Q: What does LAK on r2SCAN geometries give for a Ga atom (bonded to 4 O; 2.96 Å from the defect) at an O vacancy holding two H (charge 0; as two H on metals; the missing O was bonded to 2 In and 2 Ga; nearest metals Ga at 2.0 Å, Ga at 2.0 Å, In at 2.6 Å, In at 2.6 Å and Ga at 3.5 Å) in indium gallium oxide (amorphous, 2 In per 1 Ga) (remark: such values missed their lab check; a learned potential made the glass)?
A: The NQCC C_Q for Ga-71 is 23.3 MHz.

Task: estimate the r2SCAN with semicore states result for a Ga atom (bonded to 4 O at 1.83 to 1.86 Å) (the higher in coupling of 2 such) in a-InGaZnO (In:Ga:Zn = 2:3:1) (sample 5, generated by quenching, no defect introduced) (remark: such values missed their lab check; a learned potential made the glass).
Answer: NQCC C_Q for Ga-71 -10.2 MHz

Q: What does r2SCAN with semicore states give for a Ga atom (bonded to 4 O at 1.81 to 1.86 Å) in gallium zinc oxide (amorphous, 5 Ga per 1 Zn) (sample 3, generated by quenching, no defect introduced) (remark: such values missed their lab check; a learned potential made the glass)?
A: The NQCC C_Q for Ga-71 is 13.7 MHz.

Task: estimate the r²SCAN result for a Ga atom (bonded to 4 O; 3.64 Å from the defect) at an O vacancy holding one H (charge -1; as H on metal; the missing O was bonded to 1 In and 2 Ga; nearest metals Ga at 1.3 Å, Ga at 2.0 Å, In at 2.2 Å, Ga at 3.5 Å and Ga at 3.6 Å) in indium gallium oxide (amorphous, 1 In per 5 Ga) (remark: such values missed their lab check; a learned potential made the glass; metals trap two of the electrons, and in HSE06 such forms are almost never as stable as charge +1).
Answer: NQCC C_Q for Ga-71 -8.9 MHz and quadrupole asymmetry parameter η 0.63

Q: What does r²SCAN give for a Ga atom (bonded to 4 O; 3.04 Å from the defect) at an O vacancy (charge +2; the missing O was bonded to 2 In and 1 Ga; nearest metals In at 2.1 Å, In at 2.7 Å, Ga at 3.0 Å, Ga at 3.0 Å and Ga at 3.2 Å) in indium gallium oxide (amorphous, 1 In per 1 Ga) (remark: such values missed their lab check; a learned potential made the glass; includes a lasting rearrangement of the glass)?
A: The NQCC C_Q for Ga-71 is -14.8 MHz and the quadrupole asymmetry parameter η is 0.40.

Task: estimate the LAK on r2SCAN geometries result for a Ga atom (bonded to 5 O; to 6 O without the defect; 3.90 Å from the defect) at an O vacancy (charge +2; the missing O was bonded to 3 Ga; nearest metals Ga at 1.9 Å, Ga at 2.1 Å, Ga at 2.4 Å, Ga at 3.5 Å and Ga at 3.5 Å) in amorphous Ga<sub>2</sub>O<sub>3</sub> (remark: such values missed their lab check; a learned potential made the glass).
Answer: NQCC C_Q for Ga-71 14.5 MHz

Task: estimate the LAK on r2SCAN geometries result for a Ga atom (bonded to 5 O; to 4 O without the defect; 3.95 Å from the defect) at an O vacancy (charge +2; the missing O was bonded to 2 Ga and 2 Zn; nearest metals Ga at 2.1 Å, Ga at 2.3 Å, Zn at 2.4 Å, Zn at 2.7 Å and Ga at 3.6 Å) in gallium zinc oxide (amorphous, 2 Ga per 1 Zn) (remark: such values missed their lab check; a learned potential made the glass; the sign means little, as η is near 1).
Answer: NQCC C_Q for Ga-71 14.0 MHz

Task: estimate the r²SCAN result for a Ga atom (bonded to 5 O; 3.86 Å from the defect) at an O vacancy (charge +2; the missing O was bonded to 3 Ga; nearest metals Ga at 1.6 Å, Ga at 2.3 Å, Ga at 3.0 Å, Ga at 3.2 Å and Ga at 3.3 Å) in a-InGaZnO (In:Ga:Zn = 1:4:1) (remark: such values missed their lab check; a learned potential made the glass; includes a lasting rearrangement of the glass).
Answer: NQCC C_Q for Ga-71 22.5 MHz and quadrupole asymmetry parameter η 0.54

Task: estimate the HSE06 on r2SCAN geometries result for a Ga atom (bonded to 4 O; 3.81 Å from the defect) at interstitial H (charge +1; as a hydroxyl; nearest metals Ga at 2.4 Å, Zn at 2.7 Å, Ga at 2.8 Å, Zn at 2.8 Å and Ga at 3.4 Å) in gallium zinc oxide (amorphous, 1 Ga per 1 Zn) (remark: such values missed their lab check; a learned potential made the glass).
Answer: NQCC C_Q for Ga-71 -21.1 MHz

Task: estimate the HSE06 on r2SCAN geometries result for a Ga atom (bonded to 5 O; 3.93 Å from the defect) at an O vacancy holding one H (charge -1; as H on metal; the missing O was bonded to 3 In and 1 Ga; nearest metals Ga at 1.8 Å, In at 2.2 Å, In at 2.4 Å, In at 2.7 Å and Ga at 2.8 Å) in amorphous In-Ga oxide (In:Ga = 1:2) (remark: such values missed their lab check; a learned potential made the glass; metals trap two of the electrons, and in HSE06 such forms are almost never as stable as charge +1; includes a lasting rearrangement of the glass).
Answer: NQCC C_Q for Ga-71 -27.8 MHz

Task: estimate the HSE06 on r2SCAN geometries result for a Ga atom (bonded to 4 O; 3.33 Å from the defect) at an O vacancy holding one H (charge -1; as H on metal; the missing O was bonded to 1 In and 2 Zn; nearest metals Zn at 1.7 Å, Zn at 1.9 Å, In at 2.3 Å, Ga at 3.3 Å and Ga at 3.7 Å) in a-InGaZnO (In:Ga:Zn = 1:2:1) (remark: such values missed their lab check; a learned potential made the glass; metals trap two of the electrons, and in HSE06 such forms are almost never as stable as charge +1).
Answer: NQCC C_Q for Ga-71 17.2 MHz

Task: estimate the r2SCAN with semicore states result for a Ga atom (bonded to 4 O at 1.84 to 1.91 Å) in a-InGaZnO (In:Ga:Zn = 3:2:1) (sample 6, generated by quenching, no defect introduced) (remark: such values missed their lab check; a learned potential made the glass).
Answer: NQCC C_Q for Ga-71 20.4 MHz

Task: estimate the LAK on r2SCAN geometries result for a Ga atom (bonded to 4 O; 3.58 Å from the defect) at interstitial H (charge -1; as a hydroxyl; nearest metals Ga at 2.3 Å, Zn at 2.4 Å, Zn at 2.6 Å, Zn at 2.7 Å and Zn at 3.0 Å) in gallium zinc oxide (amorphous, 1 Ga per 2 Zn) (remark: such values missed their lab check; a learned potential made the glass; metals trap two of the electrons, and in HSE06 such forms are almost never as stable as charge +1; includes a lasting rearrangement of the glass).
Answer: NQCC C_Q for Ga-71 -23.7 MHz

Task: estimate the LAK on r2SCAN geometries result for a Ga atom (bonded to 5 O and 1 H; to 5 O without the defect; 1.89 Å from the defect) at interstitial H (charge -1; as H on metal; nearest metals In at 1.8 Å, Ga at 1.9 Å, Ga at 2.7 Å, Ga at 3.2 Å and In at 3.2 Å) in a-InGaZnO (In:Ga:Zn = 2:1:1) (remark: such values missed their lab check; a learned potential made the glass; the structure isn't a minimum in HSE06; usually not the lowest form at this charge; includes a lasting rearrangement of the glass).
Answer: NQCC C_Q for Ga-71 6.8 MHz

Task: estimate the r²SCAN result for a Ga atom (bonded to 4 O; 2.70 Å from the defect) at an O vacancy (charge +2; the missing O was bonded to 2 In and 2 Zn; nearest metals Zn at 2.1 Å, In at 2.2 Å, In at 2.3 Å, Zn at 2.5 Å and Ga at 2.7 Å) in amorphous InGaZnO<sub>4</sub> quenched at 3 K/ps (remark: such values missed their lab check; a learned potential made the glass; includes a lasting rearrangement of the glass).
Answer: NQCC C_Q for Ga-71 14.5 MHz and quadrupole asymmetry parameter η 0.46

Q: What does HSE06 on r2SCAN geometries give for a Ga atom (bonded to 6 O; 3.34 Å from the defect) at an O vacancy holding one H (charge +1; as H on metal; the missing O was bonded to 4 In; nearest metals In at 2.2 Å, In at 2.4 Å, In at 2.6 Å, In at 2.7 Å and Ga at 2.9 Å) in amorphous In-Ga oxide (In:Ga = 3:1) (remark: such values missed their lab check; a learned potential made the glass)?
A: The NQCC C_Q for Ga-71 is 19.6 MHz.